Calculated properties

According to r2SCAN+rVV10, a free-standing (111) film of 6 cation layers cut from cubic (fluorite, Fm-3m) CeO2 (1×2 cell, bare, doped with 1 Zr for Ce per 102 Å² cell, dopants in the second cation layer) (remark: not checked against measurements) has a mean effective coordination number of Zr of 7.9, a mean bond length of Zr of 2.250 Å, a mean Bader charge of Zr of 2.71 e and a mean change in the bond vectors far from the dopants of 0.00 Å.

According to r2SCAN-D4//ωB97X-D3(BJ), gaseous Ru(acac)2(cod) (name: bis(acetylacetonato)(1,5-cyclooctadiene)ruthenium) (remark: not checked against measurements) has a vertical ionization energy of 6.44 eV, an adiabatic ionization energy of 6.20 eV, an adiabatic electron affinity of 0.79 eV and an anion vertical detachment energy of 2.09 eV.

According to PBEsol on HSE06 geometries, Sc_Al in alpha-aluminum(III) oxide (charge +1, spin 1/2, about C1 symmetry, nucleus: Sc with 6 O at 1.98 to 2.12 Å, part of the defect, 4.29 Å from the atom with the most spin) (remark: not checked against measurements) has a quadrupole coupling eQVzz/h of ⁴⁵Sc of -18.2 MHz.

At the r2SCAN on HSE06 geometries level, a C_Si-Ge_Si pair in β-trisilicon tetranitride (P63/m) (charge -1, spin 1/2, about C1 symmetry, nucleus: Ge with 4 N at 1.81 to 1.88 Å, part of the defect, 3.02 Å from the atom with the most spin) shows a quadrupole coupling eQVzz/h of ⁷³Ge of 15.7 MHz and a net spin on the atom (in its Voronoi cell) of 0.048 electrons.